DFT results

Within r²SCAN+rVV10, a surface Ni atom (bonded to H and 5 Si, and to Si of the adsorbate; 0.2 Å above the adsorbate-free surface's top heavy atom) beside intact adsorbed SiH4 on clean NiSi(010) surface (indexed in Pnma with b as the shortest axis) (surface coverage 0.89 nm⁻²) (remark: the thin slab distorts; the surface is metastable, as it has a lower form; at best metastable, as a reacted form is lower) is found to have a bond length Ni-H of 1.58 Å, a shortest bond length Ni-Si of 2.38 Å, a longest bond length Ni-Si of 2.71 Å and a bond length Ni-Si (to the adsorbate) of 2.32 Å.